First-principles data

Compound; Space group; System; Theory; Remark; Result
m-phase HfO₂(001) film between TiN(111) contacts; -; "Hf atom (bonded to 6 O at 2.05 to 2.23 Å and 1 N at 2.17 Å; bonded to the added N; 2.7 Å into the monoclinic HfO2(001) from the electrode's outer plane) at interstitial N (1.4 Å outside the electrode's outer plane) in a stack"; r²SCAN ΔSCF; "atoms' shifts narrowly missed their lab check; one small model of the interface; without the defect, a final state screened by an electron from the metal, up to 1 eV under the poorly screened one; a final state screened by an electron from the metal, up to 1 eV under the poorly screened one; the frozen core made Hf's shifts 21% too large in test molecules"; core-level Hf 4f binding-energy shift (relative to the same atom without the defect) 0.34 eV
beta-Si₃N₄; No. 176; C_Si–Hf_Si pair, charge 0, atom: Hf with 5 N at 2.00 to 2.37 Å, part of the defect; PBEsol ΔSCF on r²SCAN geometries; "such values missed their lab check, which had only other elements; the frozen core may make Hf's shifts 10 to 20% too large"; core-level Hf 4f binding-energy shift (relative to Hf on Si's site at charge 0) 0.29 eV